amorphous oxide of In and Zn in the atomic ratio 1:1, In atom (bonded to 6 O at 2.11 to 2.26 Å), quenched sample no. 2, free of defects
functional: r2SCAN
remark: such values missed their lab check, which had only other elements; a learned potential made the glass
quadrupole coupling constant C_Q of ¹¹⁵In: -138 MHz
quadrupole asymmetry parameter η: 0.62

reaction Mo(N(CH3)2)* + H* → Mo* + HN(CH3)2* on Mo(110)
functional: harmonic transition-state theory on RPBE//rev-vdW-DF2
remark: the saddle is only one stage's, and another may be higher; DFT didn't follow the whole path
log10(kf/s⁻¹) at 200 °C, per site at unit coverages: 1.0
log10(kf/s⁻¹) at 300 °C, per site at unit coverages: 3.2
log10(kf/s⁻¹) at 400 °C, per site at unit coverages: 4.8
base-10 logarithm of the per-site reverse rate constant in s⁻¹ at 300 °C and unit coverages: 7.6

CH₃NCH₂* dissociation to CH₃NCH* and H* on the Mo/N termination of β-Mo₂N(001)
functional: harmonic transition-state theory on rev-vdW-DF2
remark: this method missed its lab check on barriers
base-10 logarithm of the forward reaction rate constant in s⁻¹ at 200 °C: 10.1
base-10 logarithm of the forward reaction rate constant in s⁻¹ at 300 °C: 10.6
base-10 logarithm of the forward reaction rate constant in s⁻¹ at 400 °C: 11.0
base-10 logarithm of the per-site reverse rate constant in s⁻¹ at 300 °C and unit coverages: 8.5
log10 of the reaction probability per gas-surface collision at 300 °C: 0.0

atomic Cl adsorbed on Pt(111), with a quarter layer of O in fcc hollows (2×2), surface coverage 0.94 /nm²
functional: RPBE
shortest Cl-Pt bond length between adsorbate and surface: 2.33 Å

TiNiSi-type ScRuSi
functional: HSE06
remark: not checked against measurements
ballistic conductance per unit area across the (001) plane: 0.532 ×10¹⁵ S/m²
ballistic conductance per unit area across the (100) plane: 0.374 ×10¹⁵ S/m²
ballistic conductance per unit area across the (010) plane: 0.639 ×10¹⁵ S/m²
ballistic conductance per unit area across the (110) plane: 0.579 ×10¹⁵ S/m²
ballistic conductance per unit area across the (101) plane: 0.468 ×10¹⁵ S/m²
ballistic conductance per unit area across the (011) plane: 0.641 ×10¹⁵ S/m²

first transition state in the aqueous cleavage of the Si-C bond of Si(OH)3-CH2NH2 (a cluster model of a low-k film, as made or after a plasma) by F⁻, 3 further explicit waters, etchant at 1 mol/L, associative path; at this point: Si-F forms
functional: ωB97M-V/SMD//B3LYP-D4
Si-C Wiberg bond order (bond to the leaving group): 0.64
central Si atomic charge (IAO): 1.77 e
IAO charge on the leaving C: -0.58 e
bond order (Wiberg) of the nascent Si–F bond: 0.27

amorphous Al₂O₃ with 7.2 OH/nm², reaction O-H* + AlMe3 → O-AlMe2* + CH4 (AlMe3 = trimethylaluminium) at a full inhibitor layer of (dimethylamino)trimethylsilane (bound by SiMe3(NMe2) + H* → SiC3H9* + C2H7N; 2.7 per nm²), simulation cell cross-section 1.11 nm²
functional: r2SCAN+rVV10
remark: one patch of a glass that a learned potential made; the slab has a lower form
Bader charge of the reacting O atom at the transition state: -1.59 e
Bader charge of the reacting H atom at the transition state: 0.43 e
Bader charge of the reacting Al atom at the transition state: 2.43 e
Bader charge of the reacting C atom at the transition state: -0.59 e

low-density a-InGaZnO₄ (ρ = 4.75 g/cm³), In atom (with a share of the trapped electrons; neighbours O at 2.08, 2.11, 2.14 and 2.15 Å; nearest metal In at 2.96 Å; 1.88 Å from the defect) at an O vacancy (charge 0; the missing O was bonded to 3 In; nearest metals In at 1.7 Å, In at 1.9 Å, In at 2.0 Å, Zn at 3.1 Å and Zn at 3.4 Å)
functional: r2SCAN
remark: a learned potential made the glass
change in atomic-sphere s occupancy Δns (same atom, with the defect minus without): 0.05